Calculated properties

Compound & Space group & Method & Remark & Formation energy [eV/atom] & lab value \\
\hline
MoNW & I-4m2 & DFT (PBEsol) & - & -0.32 & - \\
Ti3InGe & Pm-3m & DFT (PBEsol) & - & 0.13 & - \\
BeMoO4 & F-43m & DFT (PBEsol) & - & -2.29 & - \\
MoN2Ta & P-6m2 & DFT (PBE) & - & -0.67 & - \\
B2 OsTi & Pm-3m & PET-OMat-S (machine-learned potential) & - & -0.72 & - \\
Heusler InLuPd2 & - & SCAN & doubtful: it includes the strain energy of another functional's geometry & -0.92 & - \\
RbSe2 & I4/mmm & MACE-MPA-0 (machine-learned potential) & - & -0.51 & - \\
PbSe2Zn & P-4m2 & r2SCAN meta-GGA & - & -0.55 & - \\
Cs3H4K & Pm-3m & DFT-LDA & - & -0.28 & - \\
As2Be2Ca & P-3m1 & PET-MAD-S 1.6 (machine-learned potential) & - & -0.76 & - \\
Al2GaN3 & P3m1 & r2SCAN meta-GGA & - & -1.33 & - \\
AlAsBN & R3m & PBE+rVV10L & - & -0.58 & - \\
B2VZr & P4/mmm & r2SCAN meta-GGA & - & -0.29 & - \\
MoO8Sr2W & I-4 & DFT-LDA & - & -2.98 & - \\
InN2Y & R-3m & DFT (PBE) & doubtful: it includes the strain energy of another functional's geometry & -0.70 & - \\
Mg2O4Si & Fd-3m & DFT (PBEsol) & - & -2.88 & formation enthalpy -512 kcal/mol (spinel, 298 K) \\
C4MoVW2 & Pmm2 & r2SCAN meta-GGA & - & -0.21 & - \\
C2HfTa & P4/mmm & r2SCAN meta-GGA & - & -0.95 & - \\
CaWO4 & I41/a & DFT (PBEsol) & - & -2.70 & formation enthalpy -1684 kJ/mol (scheelite, 298 K) \\
Re3Ta2 & R-3m & PBE+rVV10L & - & -0.18 & - \\
tetragonal FeZr2 & - & DFT-LDA & - & -0.21 & - \\
CdIrSi3 & I4mm & PET-MAD-S 1.6 (machine-learned potential) & - & -0.13 & - \\
VZr2CN2 & P3m1 & PET-OMAD-S (machine-learned potential) & - & -1.39 & - \\
Ag2AlInTe4 & I-4 & PET-OMAD-S (machine-learned potential) & - & -0.25 & - \\